DFT results

## hydroxylated monoclinic ZrO2(-111), with 2.3 terminal OH, 2.3 bridging OH and 2.3 H2O per nm², In atom (in C2H6In; bonded to 2 C, and to 2 O of the surface) of the adsorbed product of the step O-H* + InMe3 → O-InMe2* + CH4, coverage 0.75 per nm²
HSE06 ΔSCF on r2SCAN+rVV10 geometries results
remark: its lab check passed, but had no case like this; its calibration, in a metal, may not carry over; the product may have lower forms
In 3d5/2 binding energy (referenced to the vacuum level of the adsorbate-free surface, calibrated to one measured line): 449.47 eV

## adsorbate-free In2O3(111) in the bixbyite structure, surface In atom (bonded to 5 O, and to Cl of the adsorbate; 0.9 Å below the adsorbate-free surface's top heavy atom; one of 2 alike) beside reacted Cl2 (split into Cl (on O) and Cl (on In)), at a coverage of 0.56/nm²
PBEsol ΔSCF on r2SCAN+rVV10 geometries results
remark: its lab check passed, but had no case like this; its calibration, in a metal, may not carry over; other products may be lower
In 3d5/2 binding energy (referenced to the vacuum level of the adsorbate-free surface, calibrated to one measured line): 449.51 eV